First-principles data

Ru(CH3NC(CH3)NCH2)(Me-amd)(CO)2 adsorbed on Al/Ru-terminated RuAl(110), Me-amd: N,N'-dimethylacetamidinate
functional: rev-vdW-DF2
remark: this method missed its lab check
formation energy (against Ru(s), CH4(g), NH3(g), H2O(g) and H2(g)): 8.74 eV

Al(N(CH3)2)Cl adsorbed on Al/Cu-terminated θ-CuAl2(101)
functional: optB88-vdW//rev-vdW-DF2
remark: the same calculation in rev-vdW-DF2 missed its lab check
formation energy (against Al(s), CH4(g), NH3(g), HCl(g) and H2(g)): -1.19 eV

cyclo[CCCH2CH2CCCH2CH] adsorbed on Ir(100)
functional: rev-vdW-DF2
remark: this method missed its lab check
formation energy (against CH4(g) and H2(g)): 6.33 eV

C2H5 adsorbed on Mo(110) precovered with 2.3 (Cp) per nm², 1.75 nm² cell
functional: optB88-vdW//rev-vdW-DF2
remark: the same calculation in rev-vdW-DF2 missed its lab check on clean surfaces
formation energy (against CH4(g) and H2(g)): 0.57 eV